- gas-phase dissociative ionization e⁻ + GaH3(PMe3) → GaH3⁺ (as loosely held pieces) + PMe3 + 2 e⁻: CCSD(T)//ωB97X-D3(BJ) (remark: not checked against measurements) thermochemical threshold energy at 0 K 11.29 eV
- clean Co(0001), ordered monolayer of the alcohol C8H18O (R-OH → RO* + ½ H2, R = octyl), 5.44 molecules per nm², 2 per cell: optB88-vdW on rev-vdW-DF2 geometries (remark: not checked against measurements) reaction energy per molecule (from the uncoated surface and the gas, negative if favourable) -1.54 eV
- Si(110) surface with its remaining dangling bonds terminated by H, reaction Si2H6(g) → SiH3* + SiH3* (dissociative adsorption) at two bonded surface atoms (bare Si and bare Si), 1.25 nm² cell: HSE06-D3(BJ)//r²SCAN+rVV10 with a CCSD(T) cluster correction (remark: r2SCAN+rVV10 missed its lab check on barriers) activation barrier (from the adsorbed state) 0.57 eV, transition-state energy (relative to the separated reactants) 0.11 eV, reverse barrier 2.78 eV, overall barrier (largest rise from any state to a later one) 0.57 eV
- e + IrO2F → O + IrOF+ + 2e (dissociative ionization, gas phase): PBE0-D3(BJ)//ωB97X-D3(BJ) (remark: not checked against measurements) thermochemical threshold energy at 0 K 14.82 eV
- Mo(N(CH3)2)3 adsorbed on Mo(321): r²SCAN+rVV10//rev-vdW-DF2 (remark: the same calculation in rev-vdW-DF2 missed its lab check) formation energy (against Mo(s), CH4(g), NH3(g) and H2(g)) 2.93 eV
- one C atom on free-standing monolayer h-BN with a divacancy, at the transition state for passing through: RPBE-D3(0) on r²SCAN+rVV10 geometries (remark: the top is a crossing of two spin states, not a saddle) net spin moment 2 μB
- hydroxylated monoclinic HfO2(-111) surface (2.3 terminal OH/nm², 2.3 bridging OH/nm²), N atom (in C8H20HfN2; bonded to 2 C and Hf) of the adsorbed product of the step O-H* + O-Hf(NEt2)3* → (O)2Hf(NEt2)2* + HNEt2 (earlier: Hf(NEt2)4 binds at O-H and loses NEt2 as HNEt2), coverage 0.76 per nm²: r²SCAN ΔSCF on r²SCAN+rVV10 geometries (remark: its lab check passed, but had no case like this; the product may have lower forms) core-level N 1s binding energy (from the vacuum level of the adsorbate-free surface, calibrated to one measured line) 402.38 eV
- zinc blende GaN with Dy on 25% of the cation sites, stress-free, one quasi-random Ga36Dy12N48 cell: LDA (remark: not checked against measurements) energy relative to the wurtzite phase 68.4 meV per formula unit